wurtzite BN by LAK → calculated VBM–CBM gap 6.26 eV; vs measured: BN (hexagonal, P63/mmc): band gap 6.4 eV (approximate)
WMoS3Se (P3m1) by HSE06@PBE → calculated E_g^dir 2.276 eV
H (Cmmm) by PBE0 → calculated VBM–CBM gap 10.65 eV; vs measured: H2 (solid, P63/mmc): band gap 15.0 eV (solid molecular hydrogen)
TaTiSi2 (Cmmm) by MACE-MPA-0 (machine-learned potential) → V/N 15.1 Å^3/atom